First-principles data

formula, symmetry, system, method, remark, result
an O vacancy in amorphous InGaZnO4, -, "168-atom sample no. 7, Fermi level at the conduction band minimum, against ½O2", HISS, a learned potential made the glass; not checked against measurements, formation energy at the most stable site in charge state +2 2.74 eV; formation energy at the most stable site in charge state 0 2.88 eV
diamond cubic Si, Fd-3m, "Al on Si's site, charge -1, no free-carrier scattering, 1e20 defects/cm³", HSE06 (partly with r²SCAN force constants) + T-matrix and Boltzmann transport, the same calculation in r2SCAN missed its lab check on dopants that give free carriers, LTC at 300 K with a 20 nm boundary MFP 16.3 W/(m·K); LTC at 300 K with a 100 nm boundary MFP 37.7 W/(m·K); LTC at 300 K with a 1000 nm boundary MFP 74.1 W/(m·K)